{"compound": "2×2 Al adatom structure of clean AlN(000-1)", "system": "neutral Sb atom on N's site, 1.00 nm² cell", "method": "RPBE//r2SCAN+rVV10", "remark": "r2SCAN+rVV10 missed its lab check; includes a rearrangement of the surface", "energy change on moving the solute from the fifth atomic layer to a top-layer site that carries an adatom (negative if favourable) [eV]": -6.03, "energy change on moving the solute from the fifth atomic layer to a threefold top-layer site (negative if favourable) [eV]": -5.53, "total-energy difference E3 − E5 for segregation from the fifth to the third atomic layer [eV]": -2.69}
{"compound": "2×2 Ga adatom structure of clean GaN(000-1)", "system": "neutral S atom on N's site, 1.05 nm² cell", "method": "rev-vdW-DF2//r2SCAN+rVV10", "remark": "r2SCAN+rVV10 missed its lab check; the polar slab has an unscreened field; the reference has a trapped carrier, so it depends on that one's depth", "energy change on moving the solute from the fifth atomic layer to a top-layer site that carries an adatom (negative if favourable) [eV]": -1.59, "energy change on moving the solute from the fifth atomic layer to a threefold top-layer site (negative if favourable) [eV]": -1.64, "total-energy difference E3 − E5 for segregation from the fifth to the third atomic layer [eV]": -1.08}